DFT results

Within PBEsol, CaTlSbBr6 (space group #149) is found to have a lowest ω_opt(Γ) (< 0 if imaginary) of 15.03 cm⁻¹, an orientationally averaged electronic relative permittivity εr,∞ of 4.351 and a n∞ (orientational average) of 2.086.

carbon diselenide (space group #136) was studied in r2SCAN+D3(BJ), where its lowest ω_opt(Γ) (< 0 if imaginary) equals 30.05 cm⁻¹.

Within rVV10, C6HCl2N3O6 (space group #5) is found to have a lowest ω_opt(Γ) (< 0 if imaginary) of 50.73 cm⁻¹.

Sc4Sb2PSe (space group #123) was studied in HSE06, where its lowest ω_opt(Γ) (< 0 if imaginary) equals 71.23 cm⁻¹.

AlZnCo2Ir2Ti2 (space group #115) was studied in SevenNet-0 (machine-learned potential), where its lowest ω_opt(Γ) (< 0 if imaginary) equals 57.79 cm⁻¹.

Within MACE-MPA-0 (machine-learned potential), Fe3Co4 (space group R3) is found to have a lowest ω_opt(Γ) (< 0 if imaginary) of 112.5 cm⁻¹.

Within r²SCAN, the chromium nickel sulfide CrNi3S4 (space group #215) is found to have a lowest ω_opt(Γ) (< 0 if imaginary) of 116.0 cm⁻¹.

Pb2CdSnS4 (space group R-3m) was studied in PBEsol, where its lowest ω_opt(Γ) (< 0 if imaginary) equals 41.82 cm⁻¹.